Within PBEsol on HSE06 geometries, a Si dangling bond (backed by three O) (charge 0; spin moment 1 μB; 3.3 Å into the amorphous SiO2 from the interface; nearest its centre are Si at 0.0 Å, O at 1.6 Å and O at 1.6 Å) in a stack of SiO2 on Si(001) (model 4) (remark: atoms' shifts narrowly missed their lab check; one small model of the interface) is found to have a defect-induced Si 2p core-level binding-energy shift without final-state effects, for an individual atom 4.1 Å from the defect centre of 0.00 eV.